Simulation summary

Calculations on N_O in a-InGaZnO4 (where the host O had one 1.92 Å bond to Ga and three bonds to Zn of 1.94, 1.99 and 2.06 Å) with DD-PBE0 (remark: a learned potential made the glass; not checked against measurements, and a related check on crystals missed; one site in one model) yield a transition level below conduction band (+1/-1) of 1.61 eV and a transition level above valence band (+1/-1) of 1.82 eV.
With harmonic transition-state theory on r2SCAN+rVV10//rev-vdW-DF2, we obtain for the reaction AlH(Me-amd)* → Al(Me-amd)* + H* on Ru(0001) (Me-amd: N,N'-dimethylacetamidinate) (remark: the same calculation in rev-vdW-DF2 missed its lab check on barriers) a log10 of the forward rate constant in s⁻¹ (200 °C) of 11.9, a log10 of the forward rate constant in s⁻¹ (300 °C) of 11.5 and a log10 of the forward rate constant in s⁻¹ (400 °C) of 11.2.
Calculations on a Sn–Mg defect pair (SnSi–MgSi) in low quartz (silicon dioxide) (N↑ − N↓ equivalent to 0 μB at q = 0 and 1 μB at q = -1) with HSE06 hybrid DFT (remark: it has rearranged away from the named sites; a lower electronic state was found; one vibration describes it poorly; such barriers missed their lab check, and real ones can be far lower) yield a classical capture barrier from the configuration-coordinate curves (hole capture at charge -1) of 0.00 eV and a Marcus capture barrier (hole capture at charge -1) of 0.00 eV.
With ωB97M-V/SMD//B3LYP-D4 with 12 explicit outer waters and a learned potential's vibrations, we obtain for the aqueous conversion of [CeF2(OH)(H2O)3] (octahedral, doublet) to [CeF2(OH)(H2O)5] (dodecahedral, doublet) (stoichiometry completed with H₂O(l)) (remark: not checked against measurements; unsure by about 10 kJ/mol) a standard Gibbs energy change at 25 °C of 7.0 kJ/mol.
Calculations on an O atom (bonded to 2 In and 1 Zn; to 2 In and 2 Zn without the defect; 3.19 Å from the defect) at an O vacancy (charge +2; the missing O was bonded to 3 In and 1 Zn; nearest metals In at 2.3 Å, In at 2.3 Å, Zn at 2.6 Å, In at 2.6 Å and In at 3.7 Å) in amorphous mixed oxide of indium, gallium and zinc in the atomic proportions 5:1:3 with r2SCAN meta-GGA (remark: not checked against measurements; a learned potential made the glass; without the cell's charged background, about 0.2 eV higher per unit of positive charge; with the core hole its sign may differ) yield an initial-state O 1s binding-energy shift (relative to its element's mean in the defect-free film) of -0.27 eV and an initial-state O 1s binding-energy shift (relative to the same atom without the defect) of -0.15 eV.
Calculations on SiCl2N(C(CH3)(NCH(CH3)2))(CH(CH3)2)* decomposition to SiCl2* and iPr-amd* on CoSi2(110) with Co/Si termination (iPr-amd: N,N'-diisopropylacetamidinate) with harmonic transition-state theory on optB88-vdW//rev-vdW-DF2 (remark: the same calculation in rev-vdW-DF2 missed its lab check on barriers) yield a log10 of the forward rate constant in s⁻¹ (200 °C) of 10.4, a log10 of the forward rate constant in s⁻¹ (300 °C) of 10.9, a log10 of the forward rate constant in s⁻¹ (400 °C) of 11.3 and a log10 of the backward rate constant in s⁻¹ (300 °C, per site at unit coverages) of 5.6.
Calculations on gaseous CrF (name: chromium monofluoride) with ωB97X-D3(BJ) yield a Hirshfeld charge on the Cr atom of 0.39 e, a Hirshfeld charge on the F atom of -0.39 e, a Hirshfeld spin population on the Cr atom of 4.93 and a Hirshfeld spin population on the F atom of 0.07.
Calculations on B on N's site in wurtzite InN (space group P63mc) with r2SCAN with HSE06 band edges + a hydrogenic model with r2SCAN's band mass (remark: an unsure finite-size correction; this method missed its lab check) yield a transition level above valence band (+2/+1) of 0.66 eV, a transition level below conduction band (+2/+1) of 0.02 eV, a transition level above valence band (+1/0) of 0.67 eV and a transition level below conduction band (+1/0) of 0.01 eV.